Simulation summary

C2 N2 S2 Zn1 (space group #12) was studied in r2SCAN+rVV10, where its CBM effective mass equals 1.15 m₀.